{"compound": "N penetration into stepped Ir(211)", "system": "initial state: most stable subsurface site down to 2.15 Å, final state: most stable site 2.15–4.3 Å deep, moving atom: the most weakly adsorbed of 7 N per cell (9.6 nm⁻²), others remain adsorbed", "method": "RPBE + harmonic transition-state theory on rescaled rev-vdW-DF2 geometries and vibrations", "remark": "not checked against measurements", "log10 of the rate constant in s⁻¹ (200 °C)": -4.4, "log10 of the rate constant in s⁻¹ (300 °C)": -1.3, "log10 of the rate constant in s⁻¹ (400 °C)": 0.8}
{"compound": "migration of the H atom deeper into Pd at its (111) surface", "system": "deeper penetration, 0–2.15 Å → 2.15–4.3 Å, of the weakest-bound H from a 15.1 nm⁻² layer (9 per cell), most stable site to most stable site, other adatoms kept on the surface, no tunneling correction", "method": "BEEF-vdW + harmonic transition-state theory on rescaled rev-vdW-DF2 geometries and vibrations", "remark": "not checked against measurements", "log10 of the rate constant in s⁻¹ (200 °C)": 10.2, "log10 of the rate constant in s⁻¹ (300 °C)": 10.6, "log10 of the rate constant in s⁻¹ (400 °C)": 10.9}
{"compound": "Cl diffusion into the Si/Ti-terminated Ti5Si3(0001) surface", "system": "2.1 Cl atoms/nm², from the lowest-energy site within 2.15 Å below the surface to the lowest-energy site at a depth of 2.15–4.3 Å", "method": "RPBE + harmonic transition-state theory on rescaled rev-vdW-DF2 geometries and vibrations", "remark": "not checked against measurements; run without spin, though it may be magnetic", "log10 of the rate constant in s⁻¹ (200 °C)": -17.2, "log10 of the rate constant in s⁻¹ (300 °C)": -12.0, "log10 of the rate constant in s⁻¹ (400 °C)": -8.3}
{"compound": "outward diffusion of S at the Al/Rh-terminated RhAl(110) surface", "system": "1.3 S atoms/nm², from its most stable site 2.15 to 4.3 Å deep to that on the surface", "method": "rev-vdW-DF2 + harmonic transition-state theory", "remark": "not checked against measurements; metastable, as a structure with a displaced host atom lies lower; the saddle leads to a state with a displaced host atom", "log10 of the rate constant in s⁻¹ (200 °C)": 12.0, "log10 of the rate constant in s⁻¹ (300 °C)": 12.2, "log10 of the rate constant in s⁻¹ (400 °C)": 12.3}
{"compound": "inward diffusion of N at the ferromagnetic Co(0001) surface", "system": "the most weakly bound atom of an adsorbed layer of 10.5 N atoms/nm² (5 per cell), with the others left on the surface, from its most stable site up to 2.15 Å deep to that 2.15 to 4.3 Å deep", "method": "BEEF-vdW + harmonic transition-state theory on rescaled rev-vdW-DF2 geometries and vibrations", "remark": "not checked against measurements; metastable, as a structure with another adatom moved lies lower", "log10 of the rate constant in s⁻¹ (200 °C)": -0.8, "log10 of the rate constant in s⁻¹ (300 °C)": 1.6, "log10 of the rate constant in s⁻¹ (400 °C)": 3.3}
{"compound": "organosilicate glass (SiCOH) with CH3/Si = 1/3 (Si30C10O55H30 model)", "system": "reaction Si-CH3 + H2S → Si-SH + CH4 of one molecule with one Si-CH3 bond, scission of a representative 1.83 Å bond, with 3 O and 1 C around the attacked silicon and 3 H and 1 Si around the leaving carbon, whose other bonds lie 110°, 111° and 112° from it", "method": "transition-state theory on r2SCAN+rVV10", "remark": "not checked against measurements; the glass is a bond-switching model; may be several orders of magnitude too high; no tunnelling or back reaction", "log10 of the rate constant in s⁻¹ (once the molecule is beside the bond, 25 °C)": -34.4, "log10 of the rate per bond in s⁻¹ (in equilibrium with the gas at 1 bar, 25 °C)": -34.7}
{"compound": "outward diffusion of P at the Rh(100) surface", "system": "1.7 P atoms/nm², from its most stable site 2.15 to 4.3 Å deep to that on the surface", "method": "BEEF-vdW + harmonic transition-state theory on rescaled rev-vdW-DF2 geometries and vibrations", "remark": "not checked against measurements; a host atom moved far off its site; the saddle leads to a state with a displaced host atom", "log10 of the rate constant in s⁻¹ (200 °C)": 8.1, "log10 of the rate constant in s⁻¹ (300 °C)": 8.9, "log10 of the rate constant in s⁻¹ (400 °C)": 9.5}
{"compound": "N out-diffusion at the Ru(10-11) surface", "system": "1.5 N atoms/nm², from the most stable subsurface site within 2.15 Å of the surface to the most stable surface site", "method": "r2SCAN+rVV10 + harmonic transition-state theory on rescaled rev-vdW-DF2 geometries and vibrations", "remark": "the same calculation in rev-vdW-DF2 missed its lab check", "log10 of the rate constant in s⁻¹ (200 °C)": 11.5, "log10 of the rate constant in s⁻¹ (300 °C)": 11.8, "log10 of the rate constant in s⁻¹ (400 °C)": 12.1}
{"compound": "CaMgSi2O6 glass", "system": "reaction Ca-O + NH3 → Ca-NH2 + H-O of one molecule with one Ca-O bond, one site picked for a low TS, d(Ca–O) = 2.38 Å, CN(attacked Ca) = 5 O, CN(leaving O) = 1 Si + 3 Ca, angles to the bond at O = 112°, 118°, 136°", "method": "transition-state theory on r2SCAN+rVV10", "remark": "not checked against measurements; a learned potential made the glass; other bonds change too; the search is unsure in glasses with a metal; no tunnelling or back reaction", "log10 of the rate constant in s⁻¹ (once the molecule is beside the bond, 400 °C)": 7.5, "log10 of the rate per bond in s⁻¹ (in equilibrium with the gas at 1 bar, 400 °C)": -1.5, "log10 of the rate constant in s⁻¹ (once the molecule is beside the bond, 900 °C)": 10.1, "log10 of the rate per bond in s⁻¹ (in equilibrium with the gas at 1 bar, 900 °C)": 1.4}
{"compound": "O diffusion into the Al/Ru-terminated RuAl(110) surface", "system": "4 O adatoms per cell (5.3 per nm²), the least tightly bound one going from its lowest-energy adsorbed state to its lowest-energy absorbed state up to 2.15 Å deep, the rest staying on the surface", "method": "BEEF-vdW + harmonic transition-state theory on rescaled rev-vdW-DF2 geometries and vibrations", "remark": "not checked against measurements", "log10 of the rate constant in s⁻¹ (200 °C)": -5.0, "log10 of the rate constant in s⁻¹ (300 °C)": -1.9, "log10 of the rate constant in s⁻¹ (400 °C)": 0.3}
{"compound": "gas-phase reaction Zn(C2H5)2 → ZnH(C2H5) + C2H4", "method": "transition-state theory on r2SCAN-D4//PBE0-D3(BJ) with Lindemann falloff", "remark": "the same calculation in ωB97M-V missed its lab check on main-group rates", "log10 of the rate constant in s⁻¹ (300 °C, in 100 Pa of N2)": -3.1}
{"compound": "outward diffusion of F at the Cu(111) surface", "system": "the most weakly bound atom of an adsorbed layer of 5.9 F atoms/nm² (3 per cell), with the others left on the surface, from its most stable site up to 2.15 Å deep to that on the surface", "method": "RPBE + harmonic transition-state theory on rescaled rev-vdW-DF2 geometries and vibrations", "remark": "not checked against measurements; a host atom moved far off its site; metastable, as a structure with another adatom moved lies lower; a lower route may have been missed; rough, as the saddle is mainly a motion of other atoms; the saddle leads to a state with another adatom moved", "log10 of the rate constant in s⁻¹ (200 °C)": 12.1, "log10 of the rate constant in s⁻¹ (300 °C)": 12.2, "log10 of the rate constant in s⁻¹ (400 °C)": 12.3}
{"compound": "a-SiOCN (11 at.% H, Si40O40N18C10H14 supercell)", "system": "reaction Si-C + CH3OH → Si-OCH3 + H-C of one molecule with one Si-C bond, single site chosen for low TS energy, bond length: 1.91 Å, attacked Si coordination: 1 O + 3 C, leaving C coordination: 4 Si, angles to the bond at that C: 106°, 107°, 122°", "method": "transition-state theory on r2SCAN+rVV10", "remark": "not checked against measurements; the glass is a bond-switching model; may be several orders of magnitude too high; no tunnelling or back reaction", "log10 of the rate constant in s⁻¹ (once the molecule is beside the bond, 25 °C)": -15.4, "log10 of the rate per bond in s⁻¹ (in equilibrium with the gas at 1 bar, 25 °C)": -15.5}
{"compound": "inward hopping of P at the Si termination of NbSi2(10-12)", "system": "P coverage 1.0 atoms/nm², from the most stable surface site to the most stable subsurface site up to 2.15 Å deep", "method": "RPBE + harmonic transition-state theory on rescaled rev-vdW-DF2 geometries and vibrations", "remark": "not checked against measurements; the saddle leads to a state with a displaced host atom", "log10 of the rate constant in s⁻¹ (200 °C)": -26.4, "log10 of the rate constant in s⁻¹ (300 °C)": -19.6, "log10 of the rate constant in s⁻¹ (400 °C)": -14.8}
{"compound": "inward hopping of O at the Si termination of TaSi2(10-12)", "system": "initial state: most stable subsurface site down to 2.15 Å, final state: most stable site 2.15–4.3 Å deep, moving atom: the most weakly adsorbed of 10 O per cell (9.8 nm⁻²), others remain adsorbed", "method": "RPBE + harmonic transition-state theory on rescaled rev-vdW-DF2 geometries and vibrations", "remark": "not checked against measurements; the saddle leads to a state with a displaced host atom", "log10 of the rate constant in s⁻¹ (200 °C)": -26.9, "log10 of the rate constant in s⁻¹ (300 °C)": -20.0, "log10 of the rate constant in s⁻¹ (400 °C)": -15.1}
{"compound": "migration of the N atom deeper into Mo at its (111) surface", "system": "initial state: most stable subsurface site down to 2.15 Å, final state: most stable site 2.15–4.3 Å deep, moving atom: the most weakly adsorbed of 3 N per cell (5.8 nm⁻²), others remain adsorbed", "method": "RPBE + harmonic transition-state theory on rescaled rev-vdW-DF2 geometries and vibrations", "remark": "not checked against measurements", "log10 of the rate constant in s⁻¹ (200 °C)": -2.9, "log10 of the rate constant in s⁻¹ (300 °C)": -0.1, "log10 of the rate constant in s⁻¹ (400 °C)": 1.8}
{"compound": "migration of the P atom deeper into Nb at its (110) surface", "system": "1.6 P atoms/nm², from the most stable surface site to the most stable site 2.15–4.3 Å below the surface", "method": "RPBE + harmonic transition-state theory on rescaled rev-vdW-DF2 geometries and vibrations", "remark": "not checked against measurements", "log10 of the rate constant in s⁻¹ (200 °C)": -24.4, "log10 of the rate constant in s⁻¹ (300 °C)": -18.0, "log10 of the rate constant in s⁻¹ (400 °C)": -13.5}
{"compound": "inward B transport at the spin-polarized, ferromagnetic Ni(111) surface", "system": "B coverage 2.1 atoms/nm², from the most stable surface site to the most stable subsurface site up to 2.15 Å deep", "method": "BEEF-vdW + harmonic transition-state theory on rescaled rev-vdW-DF2 geometries and vibrations", "remark": "not checked against measurements", "log10 of the rate constant in s⁻¹ (200 °C)": 4.1, "log10 of the rate constant in s⁻¹ (300 °C)": 5.7, "log10 of the rate constant in s⁻¹ (400 °C)": 6.8}
{"compound": "As2Se3 glass", "system": "reaction Se-Se + HF → Se-F + H-Se of one molecule with one Se-Se bond, at one 2.35 Å bond picked for a low transition state, for a low product and as typical, with the attacked Se bonded to 1 Se and 1 As, and the leaving Se to 1 Se and 1 As at an angle of 101° to the bond", "method": "transition-state theory on r2SCAN+rVV10", "remark": "not checked against measurements; a learned potential made the glass; other bonds change too; may be several orders of magnitude too high; the highest of 2 saddles; the attacked bond doesn't fully break; no tunnelling or back reaction", "log10 of the rate constant in s⁻¹ (once the molecule is beside the bond, 25 °C)": -19.2, "log10 of the rate per bond in s⁻¹ (in equilibrium with the gas at 1 bar, 25 °C)": -21.0}
{"compound": "H out-diffusion at Si-terminated ZrSi2(021)", "system": "axes c < a < b, the most weakly bound atom of an adsorbed layer of 9.8 H atoms/nm² (6 per cell), with the others left on the surface, from its most stable site 2.58 to 5.16 Å deep to that up to 2.58 Å deep, no tunneling", "method": "BEEF-vdW + harmonic transition-state theory on rescaled rev-vdW-DF2 geometries and vibrations", "remark": "not checked against measurements", "log10 of the rate constant in s⁻¹ (200 °C)": 10.6, "log10 of the rate constant in s⁻¹ (300 °C)": 11.1, "log10 of the rate constant in s⁻¹ (400 °C)": 11.4}
{"compound": "a-SiBCN (8 at.% H, Si28B24N54C8H10 supercell)", "system": "reaction B-C + CH3OH → B-OCH3 + H-C of one molecule with one B-C bond, attack on B bonded to 2 N and 1 C, at one 1.65 Å bond chosen for a low-energy TS, the leaving C linked to 3 B and 1 Si with angles of 103°, 113° and 117° to that bond", "method": "transition-state theory on r2SCAN+rVV10", "remark": "not checked against measurements; the glass is a bond-switching model; this glass's gap and easiest reactions may be those of defects; no tunnelling or back reaction", "log10 of the rate constant in s⁻¹ (once the molecule is beside the bond, 400 °C)": 2.0, "log10 of the rate per bond in s⁻¹ (in equilibrium with the gas at 1 bar, 400 °C)": -2.3, "log10 of the rate constant in s⁻¹ (once the molecule is beside the bond, 900 °C)": 6.7, "log10 of the rate per bond in s⁻¹ (in equilibrium with the gas at 1 bar, 900 °C)": 0.5}
{"compound": "outward diffusion of N at the Pt(111) surface", "system": "the most weakly bound atom of an adsorbed layer of 10.6 N atoms/nm² (5 per cell), with the others left on the surface, from its most stable site up to 2.15 Å deep to that on the surface", "method": "r2SCAN+rVV10 + harmonic transition-state theory on rescaled rev-vdW-DF2 geometries and vibrations", "remark": "not checked against measurements", "log10 of the rate constant in s⁻¹ (200 °C)": -3.1, "log10 of the rate constant in s⁻¹ (300 °C)": -0.3, "log10 of the rate constant in s⁻¹ (400 °C)": 1.7}
{"compound": "amorphous Si28B6P4O75 (BPSG, 3 B : 2 P : 14 Si)", "system": "reaction Si-O + HCl → Si-Cl + H-O of one molecule with one Si-O bond, scission of a representative 1.61 Å bond, with 4 O around the attacked silicon and 2 Si subtending 150° at the leaving oxygen", "method": "transition-state theory on r2SCAN+rVV10", "remark": "not checked against measurements; the glass is a bond-switching model; may be several orders of magnitude too high; no tunnelling or back reaction", "log10 of the rate constant in s⁻¹ (once the molecule is beside the bond, 25 °C)": -22.1, "log10 of the rate per bond in s⁻¹ (in equilibrium with the gas at 1 bar, 25 °C)": -23.1}
{"compound": "B diffusion into the Co/Si-terminated CoSi2(110) surface", "system": "1.2 B atoms/nm², from the lowest-energy site within 2.15 Å below the surface to the lowest-energy site at a depth of 2.15–4.3 Å", "method": "rev-vdW-DF2 + harmonic transition-state theory", "remark": "not checked against measurements; a host atom moved far off its site; a lower route may have been missed; the saddle leads to a state with a displaced host atom", "log10 of the rate constant in s⁻¹ (200 °C)": -3.6, "log10 of the rate constant in s⁻¹ (300 °C)": -0.7, "log10 of the rate constant in s⁻¹ (400 °C)": 1.3}